Calculated properties

| formula | symmetry | case | method | result |
|---|---|---|---|---|
| CaZnSn | P6$_3$mc, hexagonal | P = 1 GPa | HSE06 | average DOS within approximately ±0.2 eV of the Fermi level 0.075 states/eV per atom |
| AgZn$_4$ | C2/m, monoclinic | - | PBEsol | average DOS within approximately ±0.2 eV of the Fermi level 0.275 states/eV per atom; ħω_p (directional average) 8.511 eV; direction-averaged ρλ 9.004 10⁻¹⁶ Ω m² |